Simulation summary

According to r2SCAN, orthorhombic Y2Sc3N5 (Immm, no. 71) has a polycrystalline transverse sound velocity of 5.394 km s⁻¹ and an elastic Debye temperature θD of 758.4 K.
According to PET-OMat-S (machine-learned potential), orthorhombic ordered NaAl0.5In0.5H4 (Amm2, no. 38) has a polycrystalline transverse sound velocity of 1.775 km s⁻¹ and an elastic Debye temperature θD of 241.4 K.